Calculated properties

Within GW (G0W0 from r2SCAN), orthorhombic Mg₂Zn₃SeSTe₃ (space group C222₁, orthorhombic) is found to have a calculated Eg^dir of 2.966 eV.